DFT results

According to harmonic transition-state theory on RPBE//rev-vdW-DF2, the reaction CH3I* → CH3* + I* on Ir(111) has a log10(k_1/s⁻¹), forward step, T = 200 °C of 5.6, a log10(k_1/s⁻¹), forward step, T = 300 °C of 6.9, a log10(k_1/s⁻¹), forward step, T = 400 °C of 7.7, a log10 of the reverse rate constant in s⁻¹ at 300 °C, per site at unit coverages of -3.0 and a common logarithm of the reaction probability per molecule striking the surface from the gas at 300 °C of -6.6.

At the rev-vdW-DF2 on r²SCAN+rVV10 geometries level, the reaction Si-N + HF → Si-F + H-N of one molecule with one Si-N bond in silicon-rich amorphous SiN:H containing 13 at.% hydrogen (modeled as Si52N56H16) (at one 1.78 Å bond selected for its low-energy transition state, attacked Si coordinated to 3 N and 1 Si, leaving N to 3 Si at 103° and 113° to that bond) (remark: not checked against measurements; the glass is a bond-switching model) shows an energy of the molecular precursor state relative to the gas-phase molecule plus the empty glass of -0.49 eV.

At the transition-state theory on ωB97M-V//r²SCAN+rVV10 level, the reaction Ru(tmm)(CO)3 → Ru(tmm)(CO)2* + CO (Ru(tmm)(CO)3 = tricarbonyl(trimethylenemethane)ruthenium) at a full inhibitor layer of aniline (bound by aniline + OH* → C6H6N* + H2O; 4.2 per nm²), less one molecule per cell, on amorphous HfO2 with 6.7 OH/nm² (1.19 nm² supercell, gas pressure 10 Pa) (remark: not checked against measurements; from a constrained structure, not a true saddle; one patch of a glass that a learned potential made; with estimated vibrations) shows a log₁₀ of the net reaction rate per surface site (s⁻¹) at 150 °C, side reactions ignored of -18.6, a log₁₀ of the net reaction rate per surface site (s⁻¹) at 250 °C, side reactions ignored of -15.1 and a log₁₀ of the net reaction rate per surface site (s⁻¹) at 350 °C, side reactions ignored of -12.7.

According to transition-state theory on r²SCAN+rVV10, bis(ethylcyclopentadienyl)ruthenium adsorbed on a full inhibitor layer of aniline (bound by aniline + OH* → C6H6N* + H2O; 4.2 per nm²), less one molecule per cell, on Cu2O(100) with 5.6 bridging OH per nm² (a model of copper's native oxide) (1.43 nm² cell) (remark: not checked against measurements; with estimated vibrations) has an Arrhenius parameter E_a of molecular desorption at 250 °C of 0.70 eV, a log10(A_des / s⁻¹) for molecular desorption at 250 °C of 18.2, a log10 of the first-order rate constant for molecular desorption in s⁻¹ at 150 °C of 9.9, a log10 of the first-order rate constant for molecular desorption in s⁻¹ at 250 °C of 11.5 and a log10 of the first-order rate constant for molecular desorption in s⁻¹ at 350 °C of 12.6.

According to TASK, an N vacancy with added F near the interface of SiO2 on the polar faces of GaN (1.3 Å into the GaN from interface 1, the Ga face, (0001), of GaN against SiO2) (remark: one site in one model; its depth differs with its charge; the same calculation in HSE06 missed its lab check) has a +2/0 CTL relative to the GaN VBM of 1.72 eV.

According to r²SCAN+rVV10, a surface O atom (bonded to Si, and to Ru of the adsorbate; 0.2 Å below the adsorbate-free surface's top heavy atom) beside the adsorbed product of the step O-Ru(C5H5)* + H2 → O-RuH* + CpH (earlier: RuCp2 binds at O-H and loses Cp as CpH) on hydroxylated α-cristobalite SiO2(101) (single silanols, 4.9 OH/nm²) (adsorbed at a surface density of 0.61 × 10¹⁴ per cm²) (remark: the product may have lower forms) has an O–Si bond length of 1.60 Å and an interatomic distance of the O-Ru bond (substrate to adsorbate) of 2.04 Å.

According to hybrid DFT (HSE06), P on Si's site in β-Si3N4 (space group P63/m) (net spin 1 μB at charge 0 and 0 μB at charge -1, in a metastable form at charge 0) (remark: one charge is never the lowest (negative U); it has rearranged away from the named sites; the carrier changes its orbital on the way; one vibration describes it poorly; such barriers missed their lab check, and real ones can be far lower) has a classical e⁻ capture barrier (CCD curve crossing, q_initial = 0) of 0.00 eV, a nonradiative electron capture barrier in the Marcus approximation, charge state 0 before capture of 0.00 eV and a Marcus-theory energy barrier to hole capture, initial charge -1 of 0.07 eV.

According to transition-state theory on RPBE//r²SCAN+rVV10, the reaction SiH3CH3(g) → SiH2CH3* + H* (dissociative adsorption; SiH2CH3 goes to the Ge atom and H to the Si atom) at neighbouring atoms of two dimers in one row (bare Si and bare Ge) on clean Si(001)-(2×1) (2.36 nm² surface cell) (remark: r2SCAN+rVV10 missed its lab check on barriers; a state with two lone dangling bonds may have a lower, spin-polarized form) has a log10 of the rate in s⁻¹ per unoccupied site for gas-phase reactant at 1 Torr crossing the barrier at 400 °C of -2.9, a log10 of the rate in s⁻¹ per unoccupied site for gas-phase reactant at 1 Torr crossing the barrier at 600 °C of -1.8, a log10 of the rate in s⁻¹ per unoccupied site for gas-phase reactant at 1 Torr crossing the barrier at 800 °C of -1.0 and a log10 of the rate in s⁻¹ per unoccupied site for gas-phase reactant at 1 Torr crossing the barrier at 1000 °C of -0.4.

According to RPBE + a Boltzmann size-effect model, ScCu2 intermetallic (space group I4/mmm, tetragonal) (grain-boundary-free, perfectly rough surfaces (p = 0), orientationally averaged) (remark: not checked against measurements; its bulk resistivity comes from a calculation that missed its lab check) has a 295 K resistivity of a 5 nm-thick film of 26.2 micro-ohm cm, a 295 K resistivity of a 10 nm-thick film of 19.4 micro-ohm cm, a 295 K resistivity of a 20 nm-thick film of 15.7 micro-ohm cm and a 295 K resistivity of a 50 nm-thick film of 13.5 micro-ohm cm.

At the LAK ΔSCF on r²SCAN geometries level, an O atom (bonded to 1 Ti at 1.92 Å and 3 Hf at 2.19 to 2.43 Å; bonded to the added Ti; 4.2 Å into the monoclinic HfO2(010) from the electrode's outer plane) at Ti on Hf's site (3.2 Å into the monoclinic HfO2(010) from the electrode's outer plane) in a stack of monoclinic HfO2(010) between TiN(001) electrodes with 3.7 more O per nm² (remark: atoms' shifts narrowly missed their lab check; one small model of the interface; the shift's zero is unsure by a few tenths of an eV) shows an O 1s XPS chemical shift relative to the average binding energy 3–5.5 Å from the metal electrode in defect-free monoclinic HfO2(010) of 0.31 eV.

According to ωB97M-V/C-PCM//B3LYP-D4, the reaction H3PO4 + Ga(OH)2(PH2)(H2O) → P(O)(OH)2(OGa(OH)2(H2O)) + PH3 in aqueous solution (undissociated species, c = 1 mol/L, pure H2O as implicit solvent only) (remark: checked against only a few measurements) has a Δ_rG(25 °C) of -61.3 kJ mol⁻¹.

At the ωB97M-V//ωB97X-D3(BJ) level, the gas-phase dissociation GaH2(NHtBu)⁺ → GaH2 + NHtBu⁺ (rearranged) (remark: not checked against measurements) shows an E_diss at 0 K of 0.49 eV.

At the r²SCAN on r²SCAN+rVV10 geometries level, a surface Rh atom (bonded to 9 Rh, and to O of the adsorbate; 0.1 Å above the adsorbate-free surface's top heavy atom) beside the adsorbed product of the step W(CO)5* → W(CO)4* + CO* (earlier: W(CO)6 dissociates at its bond to CO) on bare Rh(111) (coverage 1.01 per nm²) (remark: the product may have lower forms) shows a Rh Bader charge (ground state) of 0.10 e and a Q_Bader of Rh (final state, incl. core-hole charge) of -0.03 e.

According to r²SCAN+rVV10, polar orthorhombic HfO2 (space group Pca2_1) with 12.5% of the cations replaced by Lu and 12.5% by Ta (stress-free, one Hf24Lu4Ta4O64 SQS, monodomain, 1 = long axis, 3 = polarization direction with fluorite as the nonpolar reference) (remark: not checked against measurements) has an elastic stiffness constant C11 of 384 GPa, an elastic stiffness constant C22 of 403 GPa, an elastic stiffness constant C33 of 388 GPa, an elastic stiffness constant C23 of 130 GPa, an elastic stiffness constant C13 of 113 GPa and an elastic stiffness constant C12 of 149 GPa.

At the HSE06 on r²SCAN geometries level, an O atom (neighbours Ga at 1.83 Å (which has 4 O), Ga at 1.84 Å (4 O), Ga at 1.89 Å (3 O); 2.89 Å from the defect) at an O vacancy (charge +1; the missing O was bonded to 3 Ga; nearest metals Ga at 1.8 Å, Ga at 1.8 Å, Ga at 2.8 Å, Ga at 3.1 Å and Ga at 3.6 Å) in amorphous Ga2O3 (remark: not checked against measurements; a learned potential made the glass; this form is never the stable one in HSE06) shows a Fermi contact coupling A_iso of ¹⁷O of -83.0 MHz, a principal ¹⁷O HFCC (smallest in magnitude) of -74.0 MHz, a principal ¹⁷O hyperfine coupling constant of intermediate magnitude of -74.0 MHz and a ¹⁷O hyperfine principal value (largest in magnitude) of -101 MHz.

According to HSE06 on r²SCAN+rVV10 geometries, a 4-layer stack of InSe in AbbA BccB AbbA BccB stacking (atomic planes listed from the bottom, A/B/C for anions and a/b/c for cations) (remark: not checked against measurements) has a calculated band gap E_g of 1.5 eV.

At the rev-vdW-DF2//r²SCAN+rVV10 level, the reaction Sc (adatom) + In (top layer) → Sc (top layer) + In (adatom) (an adatom's exchange into the top layer) on bare InN(10-10) surface (1.61 nm² surface cell) (remark: not checked against measurements) shows a barrier height of 0.25 eV and a reverse barrier of 1.92 eV.

According to HSE06 on r²SCAN+rVV10 geometries, AlN in the flat-layer P6_3/mmc-type hexagonal structure (planarity imposed), 25% of cation sites occupied by Y (zero external stress, random alloy modelled by one Al36Y12N48 SQS) (remark: this method missed its lab check) has a calculated band gap E_g (counting any defect levels) of 2.8 eV.

At the scalar-relativistic r²SCAN level, an isolated Ne⁰–Os⁰ atom pair (lowest-energy state found, with respect to the isolated atoms) (remark: not checked against measurements; lacks spin-orbit coupling, which matters here) shows an interaction energy ΔE_int at 2.6 Å of 0.110 eV, an interaction energy ΔE_int at 2.8 Å of 0.043 eV and an interaction energy ΔE_int at 3 Å of 0.010 eV.

At the rev-vdW-DF2//r²SCAN+rVV10 level, the reaction OH(surface) + 1/2 Br2(g) → Br(surface) + 1/2 O2(g) + 1/2 H2(g) on hydroxylated α-Al2O3(0001) (15.3 nm⁻² bridging OH) with 5.1 nm⁻² of the OH exchanged for Br (1.37 nm² surface cell) (remark: not checked against measurements; a rebuilt layer, which a real surface needn't reach) shows a mean ΔE_rxn from zero up to this coverage of 2.34 eV.

According to HISS, Ir substituting for Si (Ir_Si) in 4H-SiC (at the h site of Si, total magnetic moment 2 μ_B for q = -1 and 3 μ_B for q = -2) (remark: such values missed their lab check) has a vertical luminescence energy for conduction-band electron capture, initial defect charge -1 of 0.27 eV, a vertical absorption energy for exciting an electron from the defect at charge -2 to the conduction band of 0.91 eV, a vertical transition energy for radiative hole capture, initial charge state -2 of 2.77 eV and a vertical valence-band-to-defect transition energy, initial charge -1 of 3.41 eV.

At the optB88-vdW//rev-vdW-DF2 level, SiCl4 adsorbed on Si-terminated C54-TiSi2(111) (remark: the same calculation in rev-vdW-DF2 missed its lab check) shows an adsorption energy, with more negative values meaning stronger binding of -0.49 eV and a formation energy relative to HCl(g), SiH4(g) and H2(g) of -3.75 eV.

According to ωB97M-V//ωB97X-D3(BJ), the gas-phase dissociation Zn(SiMe3)2⁺ → Zn(SiMe3)⁺ + SiMe3 (remark: not checked against measurements) has an E_diss at 0 K of 1.75 eV.

According to harmonic transition-state theory on optB88-vdW//rev-vdW-DF2, loss of one H atom from adsorbed CH3NH2 to the surface, forming CH3NH* and H*, on Si-terminated WSi2(112) in the tetragonal phase (remark: the same calculation in rev-vdW-DF2 missed its lab check on barriers) has a log10(k_1/s⁻¹), forward step, T = 200 °C of 5.1, a log10(k_1/s⁻¹), forward step, T = 300 °C of 6.4, a log10(k_1/s⁻¹), forward step, T = 400 °C of 7.4, a log10 of the reverse rate constant in s⁻¹ at 300 °C, per site at unit coverages of -1.0 and a common logarithm of the reaction probability per molecule striking the surface from the gas at 300 °C of -0.2.